Simulation summary

According to HSE06-D3(BJ)//r²SCAN+rVV10, the reaction O-Zr(C5H5)(NMe2)(OH)* + H2O → O-Zr(C5H5)(OH)2* + HNMe2 (co-reactant's ligand exchange; following O-H* + ZrCp(NMe2)3 → O-Zr(C5H5)(NMe2)2* + HNMe2 and then O-Zr(C5H5)(NMe2)2* + H2O → O-Zr(C5H5)(NMe2)(OH)* + HNMe2; the grafted Zr is bonded to one O of the surface) on α-cristobalite SiO2(101) slab with 4.9 single Si–OH groups per square nanometer of surface (simulation cell of area 1.63 nm²) has a calculated pre-reaction bandgap of the thin slab with surface states included of 4.98 eV, a highest occupied orbital energy E_HOMO of the unreacted slab (vacuum level at zero) of -6.01 eV, a lowest unoccupied energy level of the starting slab with respect to vacuum of -1.03 eV, a calculated band gap of the thin slab after the reaction step (surface states included, any gas-phase product removed) of 5.80 eV, a slab HOMO energy vs. vacuum after reaction (any gas-phase product removed) of -7.05 eV and a vacuum-referenced LUMO level of the slab after the step and desorption of any gaseous product of -1.25 eV.